{"formula": "InGaZnO4 (amorphous)", "case": "O atom (neighbours Ga at 1.85 Å (which has 4 O), In at 2.12 Å (5 O), In at 2.15 Å (5 O); 3.63 Å from the defect) at an O vacancy holding two H (charge 0; as two H on metals; the missing O was bonded to 3 In and 1 Ga; nearest metals Ga at 1.7 Å, In at 2.1 Å, In at 2.3 Å, In at 2.6 Å and Zn at 3.4 Å)", "xc": "DFT (r2SCAN)", "remark": "such values missed their lab check; a learned potential made the glass", "quadrupole coupling C_Q of ¹⁷O [MHz]": 4.39, "field-gradient asymmetry η": 0.42}